Calculated properties

compound & system & theory & remark & O 1s XPS binding energy shift (initial-state approximation) referenced to the mean of all O sites in the defect-free film [eV] & O 1s binding energy shift in the initial-state approximation, relative to the same atom without the defect [eV] \\
\hline
a-InGaZnO$_4$ (cooling rate 270 K/ps) & O atom (bonded to 3 Ga; 2.89 Å from the defect) at an O vacancy holding one H (charge -1; as H on metal; the missing O was bonded to 2 In and 1 Ga; nearest metals Zn at 1.5 Å, In at 1.9 Å, Zn at 2.1 Å, Zn at 2.6 Å and Ga at 3.0 Å) & r2SCAN & not checked against measurements; a learned potential made the glass; metals trap two of the electrons, and in HSE06 such forms are almost never as stable as charge +1; includes a lasting rearrangement of the glass; without the cell's charged background, about 0.2 eV higher per unit of positive charge; with the core hole its sign may differ & 0.25 & 0.15 \\
a-InGaZnO (In:Ga:Zn = 1:3:2) & O atom (bonded to 2 Ga and 1 Zn; 3.99 Å from the defect) at an O vacancy holding one H (charge +1; as H on metal; the missing O was bonded to 3 Ga; nearest metals Ga at 1.7 Å, Ga at 1.9 Å, Ga at 2.0 Å, Zn at 3.5 Å and Zn at 3.5 Å) & r2SCAN & not checked against measurements; a learned potential made the glass; without the cell's charged background, about 0.2 eV higher per unit of positive charge; with the core hole its sign may differ & 0.18 & 0.00 \\
Ga-Zn-O in the amorphous phase (Ga:Zn at. ratio 1:5) & O atom (bonded to 3 Zn; 1.78 Å from the defect) at interstitial H (charge -1; as a hydroxyl; nearest metals Zn at 2.4 Å, Zn at 2.4 Å, Zn at 2.6 Å, Zn at 2.6 Å and Zn at 2.7 Å) & r2SCAN & not checked against measurements; a learned potential made the glass; metals trap two of the electrons, and in HSE06 such forms are almost never as stable as charge +1; includes a lasting rearrangement of the glass; without the cell's charged background, about 0.2 eV higher per unit of positive charge; with the core hole its sign may differ & -0.77 & -0.05 \\
a-InGaZnO (In:Ga:Zn = 1:3:6) & O atom (bonded to 1 In, 1 Ga and 2 Zn; 3.09 Å from the defect) at an O vacancy (charge 0; the missing O was bonded to 1 Ga and 3 Zn; nearest metals Zn at 1.5 Å, Zn at 1.6 Å, Zn at 1.9 Å, Ga at 2.6 Å and Zn at 3.1 Å) & r2SCAN & not checked against measurements; a learned potential made the glass; includes a lasting rearrangement of the glass; with the core hole its sign may differ & 0.06 & 0.22 \\
amorphous Ga2O3 & O atom (bonded to 3 Ga; 2.20 Å from the defect) at interstitial H (charge +1; as a hydroxyl; nearest metals Ga at 2.5 Å, Ga at 2.6 Å, Ga at 2.6 Å, Ga at 3.2 Å and Ga at 3.3 Å) & r2SCAN & not checked against measurements; a learned potential made the glass; without the cell's charged background, about 0.2 eV higher per unit of positive charge; with the core hole its sign may differ & -0.23 & 0.10 \\